Calculated properties

| Compound | Symmetry | System | Theory | Remark | Result |
|---|---|---|---|---|---|
| Bi2SbGaS6 | R3m | - | rVV10 | - | computed minimum direct band gap 0.482 eV |
| Ru6Cd5P | Immm | on the lattice of Ru6In5P | HISS | - | computed band gap 0.00 eV |
| Ag4CuBr5 | R3m | - | DFT (LDA) | - | average volume per atom 25.5 Å³/atom |
| HgSiS | P3m1 | - | r2SCAN+rVV10 | doubtful: two programs disagree under rev-vdW-DF2 | c lattice constant 7.444 Å |
| SnGeSi4N8 | I-4 | - | DFT-PBEsol | - | C33 275.0 GPa; C44 154.9 GPa; Poisson's ratio (Hill) 0.291; hardness (Vickers, empirical estimate) 16.32 GPa; longitudinal wave velocity of the polycrystalline aggregate 8.940 km s⁻¹; transverse sound velocity vt of the polycrystalline aggregate 4.855 km s⁻¹ |
| Zr3Mn2Pd | P4/mmm | - | DFT (r2SCAN) | - | average volume per atom 16.9 Å³/atom |
| Hg2Ge2SeS | P21/m | - | DFT-PBEsol | - | mass density 7.667 g/cm^3; ⟨dNN⟩ 2.643 Å |
| ZrPt2S4Te2 | C2/m | - | DFT (LDA) | doubtful: it includes the strain energy of another functional's geometry | E_f -0.64 eV/atom |
| HfS2 | Pa-3 | - | DFT (LDA) | doubtful: it includes the strain energy of another functional's geometry | relative energy vs. the Fd-3m polymorph 231.3 meV atom⁻¹ |
| Mn4Ni5 | I4/mmm | +3% biaxial strain in the (001) plane | DFT-PBEsol | not the ground state | DOS near EF (about ±0.2 eV) 0.945 states/eV per atom; spin polarization near the Fermi level 58.41 %; maximum atom-resolved spin moment 2.898 μB; strain energy per atom 13.55 meV atom⁻¹; average in-plane normal stress (+ tensile, − compressive) 6.030 GPa |
| LuCo | Cmcm | - | MACE-MPA-0 (machine-learned potential) | - | K0 79 GPa |
| LiMgAl4 | F-43m | - | OFR2 | - | average volume per atom 18.2 Å³/atom |